compound, space group, case, method, remark, result
unsupported (100) nanosheet comprising 6 cationic layers of orthorhombic Pca21-Hf₀.₅Zr₀.₅O₂, -, "polar along c, Hf and Zr ordered in alternate layers, after adsorption of 1 HCl on each face of the 26 Å² cell", r2SCAN on r2SCAN+rVV10 geometries, not checked against measurements, "surface energy (mean of both faces, relative to the crystal and free HCl at 0 K) 0.65 J/m2; energy relative to the bulk monoclinic (P21/c) phase and free HCl at 0 K 227.4 meV per cation; energy of the crystal that it was cut from relative to the bulk monoclinic (P21/c) phase 54.6 meV per cation; energy change from the bare film (per HCl taken up, negative if favorable) -1.513 eV"
vacuum-separated ZrO₂ (100) slab containing 6 cation planes and constructed from the nonpolar orthorhombic structure (space group Pbcn), -, "Miller indices referred to a 5.0 × 5.6 × 5.2 Å cell, under +3% biaxial strain, clean surfaces", HSE06 on r2SCAN+rVV10 geometries, not checked against measurements; the Pbcn crystal isn't quite a minimum, "surface energy (mean of both faces, relative to the equally strained crystal) 1.64 J/m2; energy relative to the bulk monoclinic (P21/c) phase without strain 639.8 meV per cation; magnitude of the difference between its faces' vacuum levels 0.00 eV"
a free-standing (110) film of 6 cation layers cut from polar orthorhombic (Pca21) HfO2, -, "polar axis c, bare", LDA on r2SCAN+rVV10 geometries, not checked against measurements, surface energy (mean of both faces) 1.86 J/m2; energy relative to the bulk monoclinic (P21/c) phase 753.0 meV per cation; energy of the crystal that it was cut from relative to the bulk monoclinic (P21/c) phase 48.6 meV per cation; magnitude of the difference between its faces' vacuum levels 0.00 eV
Ru(31̄2̄0) slab, "P6₃/mmc, No. 194", "non-reconstructed, misoriented from (101̄0), terraces capped by a narrowly spaced plane pair, second most energetically favorable edge termination at the PBEsol level, its lowest-coordination site being Ru with 5 nearest neighbors", PBEsol, not checked against measurements, surface energy 3.85 J/m2
Rh, Fm-3m, "(3 -1 1) surface, unreconstructed, vicinal to (100)", RPBE on rescaled PBEsol geometries, not checked against measurements, surface energy 2.18 J/m2
PtSi(110) slab, "Pnma, No. 62", "outer planes as cut: Si/Si/Pt2/Si at depths of 0.0/0.4/1.0/1.5 Å, axes: 5.7 × 3.6 × 6.0 Å", optB88-vdW//rev-vdW-DF2, not checked against measurements, surface energy (at mid-range chemical potentials) 1.46 J/m2
a free-standing (101) film of 7 cation layers cut from rutile (P42/mnm) TiO2, -, bare, r2SCAN+rVV10, not checked against measurements, surface energy (mean of both faces) 1.49 J/m2; magnitude of the difference between its faces' vacuum levels 0.01 eV
AlRu, "Pm3̄m, No. 221", "(2 2 1̄) facet, vicinal of (110), no reconstruction, 2nd-lowest-energy step termination at mid-range μ in PBEsol, lowest CN = 7 (Ru), Al step excess of −0.5 atoms per period over bulk and terrace contributions", r2SCAN+rVV10 on rescaled PBEsol geometries, "not checked against measurements; run without spin, though a magnetic state lies lower", surface energy (chemical potentials midway between the pure elements' limits) 3.58 J/m2
IrSi(011) slab, "Pnma, No. 62", "outer planes as cut: Ir2/Si2/Si2/Ir2 at depths of 0.0/0.8/1.9/2.7 Å, axes: 5.6 × 3.3 × 6.3 Å", rev-vdW-DF2, not checked against measurements, surface energy 2.68 J/m2
NbAl3, I4/mmm, "(211) surface, outer planes as cut: Nb/Al/Al/Al at depths of 0.0/0.4/0.8/1.3 Å, axes: 3.8 × 3.8 × 8.6 Å", RPBE//rev-vdW-DF2, not checked against measurements, surface energy (at mid-range chemical potentials) 2.32 J/m2
ScSi(110) slab, "Cmcm, No. 63", "outer planes as cut: Sc/Si/Si/Sc at depths of 0.0/1.0/1.6/2.7 Å, axes: 4.0 × 9.9 × 3.7 Å", rev-vdW-DF2, not checked against measurements, surface energy 2.01 J/m2